| formula | space group | case | theory | gold quadrupole splitting Δ [mm/s] | electric field gradient V_zz at Au [×10²¹ V/m²] | η of the EFG at Au |
|---|---|---|---|---|---|---|
| Cu2Au2Zn | C2/m, No. 12 | 197Au nuclear gamma resonance (NGR) spectrum | DFT (r2SCAN) | -0.77 | -6.63 | 0.78 |